Calculated properties

## reaction Hf(MeCp)(CH3)* → Hf(MeCp)* + CH3* on Si-terminated HfSi(210) (axes b < c < a)
rev-vdW-DF2 results
Hf-C distance in the transition state (breaking bond): 3.91 Å
magnitude of the transition state's imaginary frequency (rigid slab): 127 cm-1
net Bader charge on the adsorbate in the transition state: -0.01 e
zero-point correction to the forward barrier: -0.03 eV

## α-alumina (R-3c), C–Mg defect pair (C_Al–Mg_Al), charge -1, spin 1/2, about C1 symmetry, nucleus: Al with 6 O at 1.83 to 2.08 Å, 3.14 Å from the atom with the most spin
DD-PBE0 on HSE06 geometries results
quadrupole coupling eQVzz/h of ²⁷Al: 4.53 MHz
net spin on the atom (in its Voronoi cell): 0.006 electrons

## thermal atomic layer deposition of CoSi₂ on the Co/Si-terminated (110) surface of CoSi₂ by sequential exposure to Co(acac)2 and Si₃H₈, doses: 10 Pa for 2 s then 100 Pa for 10 s, with 5 s purges, acac: acetylacetonate
a mean-field microkinetic model on rev-vdW-DF2 (worse than guessing on published processes) results
remark: this model missed its lab check; the model has no sink for the precursor's carbon, so any that stays limits growth; no growth of CoSi2, with solid C favoured; that may be false, as this functional puts deposition too far uphill
net Co growth per cycle (200 °C): 0.00 atoms/nm²
net Si growth per cycle (200 °C): 0.00 atoms/nm²
net Co growth per cycle (300 °C): 0.00 atoms/nm²
net Si growth per cycle (300 °C): 0.00 atoms/nm²
net Co growth per cycle (400 °C): 0.00 atoms/nm²
net Si growth per cycle (400 °C): 0.00 atoms/nm²

## Bi at an Ta site in a-Ta₅₀Si₂₀N₃₀, sample mean, one value per site
RPBE on r²SCAN geometries results
remark: not checked against measurements; a learned potential made the glass; some hops differ from the host atom's; sites were chosen for an easy hop of the host's atom
binding energy to a neighbouring Ta vacancy (positive if they attract): 1.05 eV